Calculated properties

- triclinic Ni₁₃Pd₂ [P1̄], Zn interstitial defect: r2SCAN meta-GGA (remark: with one Ni atom pushed out of its site) insertion voltage for a single Zn atom -0.21 V, volume change on inserting one Zn atom 13.9 Å3
- monoclinic Zr₄N₅ [C2/m], Zn interstitial defect: r2SCAN meta-GGA (remark: with one Zr atom pushed out of its site) insertion voltage for a single Zn atom -0.61 V, volume change on inserting one Zn atom -0.6 Å3